Calculations on AuCa8Sb5 [No. 82] with DFT (r2SCAN) yield a r²SCAN bandgap excluding SOC of 0.89 eV.
With DFT (r2SCAN), we obtain for calcium gallate [No. 40] a r²SCAN bandgap excluding SOC of 3.25 eV.
Calculations on RbSbCl2F2 [No. 13] with DFT (r2SCAN) yield a r²SCAN bandgap excluding SOC of 3.94 eV.
With DFT (r2SCAN), we obtain for BiAgCs2F6 [No. 225] a r²SCAN bandgap excluding SOC of 3.19 eV.
With DFT (r2SCAN), we obtain for RbNaMgTe2 [I-4m2] a r²SCAN bandgap excluding SOC of 2.46 eV.
With DFT (r2SCAN), we obtain for Rb2Cu2HfSe4 [C2/m] a r²SCAN bandgap excluding SOC of 0.09 eV.
With DFT (r2SCAN), we obtain for CdCs2I2Cl2 [No. 139] a r²SCAN bandgap excluding SOC of 2.85 eV.
With DFT (r2SCAN), we obtain for Pd2FrO3 [No. 166] a r²SCAN bandgap excluding SOC of 0.76 eV.
Calculations on Ga2CsH3P2O10 [No. 14] with DFT (r2SCAN) yield a r²SCAN bandgap excluding SOC of 5.33 eV.
Calculations on RaPoI [Immm] with DFT (r2SCAN) yield a r²SCAN bandgap excluding SOC of 0.56 eV.
Calculations on Cu4La4K2S9 [No. 12] with DFT (r2SCAN) yield a r²SCAN bandgap excluding SOC of 1.09 eV.
In the lab, Mg3Sb2 (α, P-3m1) shows a band gap of 0.82 eV (298 K). Calculations on magnesium antimonide [No. 43] with DFT (r2SCAN) yield a r²SCAN bandgap excluding SOC of 0.51 eV.
With DFT (r2SCAN), we obtain for ZnMg2F6 [No. 164] a r²SCAN bandgap excluding SOC of 6.22 eV.
Calculations on YN5H27B3 [No. 173] with DFT (r2SCAN) yield a r²SCAN bandgap excluding SOC of 5.47 eV.
With DFT (r2SCAN), we obtain for C3H6NNaO4 [No. 14] a r²SCAN bandgap excluding SOC of 3.90 eV.
Calculations on Zn2VO7P [No. 8] with DFT (r2SCAN) yield a r²SCAN bandgap excluding SOC of 2.65 eV.
With DFT (r2SCAN), we obtain for Al2Li3Na3F12 [No. 230] a r²SCAN bandgap excluding SOC of 8.30 eV.
Calculations on Na2LuWO8P [No. 73] with DFT (r2SCAN) yield a r²SCAN bandgap excluding SOC of 5.29 eV.
Calculations on Rb2KTl3Cl6 [C2/m] with DFT (r2SCAN) yield a r²SCAN bandgap excluding SOC of 4.07 eV.
With DFT (r2SCAN), we obtain for AlAsBr6 [No. 12] a r²SCAN bandgap excluding SOC of 2.80 eV.
With DFT (r2SCAN), we obtain for Si2H2S3 [No. 114] a r²SCAN bandgap excluding SOC of 3.61 eV.
Experiment gives H2O (ice, P63/mmc) an optical gap of 7.4 eV (ultraviolet absorption edge). With DFT (r2SCAN), we obtain for water [No. 36] a r²SCAN bandgap excluding SOC of 6.18 eV.
Calculations on AgBi(CO3)2 [C2/c] with DFT (r2SCAN) yield a r²SCAN bandgap excluding SOC of 3.32 eV.
Calculations on BaP3 [No. 12] with DFT (r2SCAN) yield a r²SCAN bandgap excluding SOC of 0.57 eV.
Calculations on ZnGeF6 [P-31c] with DFT (r2SCAN) yield a r²SCAN bandgap excluding SOC of 5.49 eV.
With DFT (r2SCAN), we obtain for CaNa2TeS4 [No. 74] a r²SCAN bandgap excluding SOC of 0.86 eV.
Calculations on RbCsBr2 [No. 123] with DFT (r2SCAN) yield a r²SCAN bandgap excluding SOC of 5.18 eV.
Calculations on InCdIO6 [No. 163] with DFT (r2SCAN) yield a r²SCAN bandgap excluding SOC of 1.75 eV.
Calculations on CdSn2Br6 [R-3m] with DFT (r2SCAN) yield a r²SCAN bandgap excluding SOC of 2.36 eV.
With DFT (r2SCAN), we obtain for SbTeAt [No. 12] a r²SCAN bandgap excluding SOC of 0.82 eV.
Calculations on Rb2SiS3 [No. 12] with DFT (r2SCAN) yield a r²SCAN bandgap excluding SOC of 3.25 eV.
With DFT (r2SCAN), we obtain for barium orthogermanate [No. 14] a r²SCAN bandgap excluding SOC of 4.88 eV.